Calculated properties

At the CHGNet 0.3.0 (machine-learned potential) level, tetragonal CuLiNaPS4 (I-4, tetragonal) (+0.8% (001) biaxial strain) shows a mean atomic volume of 20.2 Å³/atom.
At the r2SCAN+SOC level, tetragonal rubidium palladium fluoride (Rb2PdF5) (P4/mmm, tetragonal) (+1.2% (100) biaxial strain) shows a mean atomic volume of 19.7 Å³/atom.